Task: estimate the DFT (LDA) result for trigonal Sc2Ge2Te5 [P-3m1].
Answer: mean electron effective mass 0.58 m_e

Task: estimate the DFT (r2SCAN) result for rhombohedral Pb6ZnSe7 [R-3m].
Answer: hole mass (harmonic mean over directions) 0.123 m_e

Q: What does DFT (PBE) give for hexagonal W6ZnSiSe6 [P-6]?
A: The calculated band gap is 0.00 eV.

Task: estimate the DFT (LDA) result for half-Heusler YNiSb.
Answer: formation energy -0.99 eV/atom